Computed values

[vdW-DF] Ti2YScO6 in P3m1: magnetization M = 0.20 μB per atom
[DFT-PBE] orthorhombic Fe3Pt2Ni3 in Pmmm, No. 47: d_max from Fe to its first coordination shell = 2.621 Å